Crystal; Space group; Case; Method; Work function [eV]
RhCu2Al7; P4/mnc; (116) surface; r2SCAN meta-GGA; 4.34
hexagonal CdWN₂ (101̄4) surface; P6₃/mmc; -; r2SCAN meta-GGA; 4.56
trigonal SnTe₂ (011̄1) surface; P3̄m1; -; r2SCAN+rVV10; 5.33
Th3OsTe2; C2/m; (021) surface; r2SCAN meta-GGA; 3.43
orthorhombic Sr₃Ga₈ (017) surface; Immm; -; r2SCAN meta-GGA; 3.59
tetragonal Y₅ZnTe₄ (001) surface; I4/m; -; r2SCAN meta-GGA; 3.22
tetragonal Hf₂CuGe₂ (221) surface; P4/mbm; -; r2SCAN meta-GGA; 4.26
Sc2NiAs; P21/m; (111) surface, no spin; DFT (PBEsol); 3.71
NiAs-type PdTe (101̄1) surface; -; -; r2SCAN meta-GGA; 4.82
monoclinic PtTh₃Te₂ (001) surface; C2/m; -; r2SCAN+rVV10; 4.19
cubic Zr₃Cu₂O (210) surface; P4₁32; -; r2SCAN+rVV10; 3.41
orthorhombic In₃Sb₂Te (011) surface; Immm; -; r2SCAN+rVV10; 4.62
tetragonal Ti₂ReB₂ (301) surface; P4/mbm; -; r2SCAN meta-GGA; 4.10
monoclinic HfZrO (110) surface; P2₁/c; -; r2SCAN meta-GGA; 3.16
Sc5GeS4; I4/m; (310) surface; r2SCAN meta-GGA; 3.08
monoclinic BaRhPb (001) surface; C2/m; -; r2SCAN+rVV10; 2.35